Computed values

formula, space group, system, theory, remark, result
HfMo2Se8, "P-3m1, trigonal", -, DFT-PBEsol, doubtful: it includes the strain energy of another functional's geometry, ΔH_f -0.14 eV atom⁻¹
CoPd2Zn, "P4mm, tetragonal", "(001)-plane biaxial strain: +1.5%, cell clamped out of plane", MVS, -, net magnetic moment μ 0.51 μB/atom
UIr2Ge2, "I4/mmm, tetragonal", +3% equibiaxial strain in (001), CHGNet 0.3.0 (machine-learned potential), not the ground state; without LO-TO splitting, highest Γ-point phonon frequency 239 cm^-1
Hg4ZnSeTe4, Cm, on the lattice of Cd4ZnSeTe4, DFT-PBEsol, -, compression modulus 47 GPa
MgHg2Zn3Te6, "P3m1, trigonal", "(10-10)-plane biaxial strain: -3.6%, cell clamped out of plane", DFT-PBEsol, -, computed minimum vertical band gap 0.487 eV
ScAg5As, "P4/mmm, tetragonal", +2% equibiaxial strain in (001), DFT (LDA), -, average volume per atom 18.4 A^3/atom
LaFe3Sn6, "Pmmn, orthorhombic", -, DFT-PBE, -, net magnetic moment μ 0.22 μB/atom
BiMoN3, "Ama2, orthorhombic", -2% [100] uniaxial strain, DFT-r2SCAN, -, m_e* 0.47 mₑ